Calculated properties

luzonite Ga3AlAs4 (P-43m, #215), substitutional rhodium on the gallium site (RhGa), ordered phase of the alloy by r2SCAN (remark: this charge state isn't settled) -> distance from the Rh atom to its nearest neighbour, As (charge 0) 2.42 Å, displacement of the Rh atom from the lattice site (charge 0) 0.01 Å, distance from the Rh atom to its nearest neighbour, As (charge -1) 2.43 Å, displacement of the Rh atom from the lattice site (charge -1) 0.01 Å